Calculated properties

DFT-PBEsol predicts that EuHBr (europium hydride bromide) (space group P4/nmm) has a maximum atom-resolved spin moment of 6.721 Bohr magnetons.